compound & space group & case & method & remark & fault energy [mJ/m²] \\
\hline
ZnO & P63mc & I2 stacking fault on (0001), with 10×10²⁰ free electrons per cm³ & r2SCAN & not checked against measurements & 57.7 \\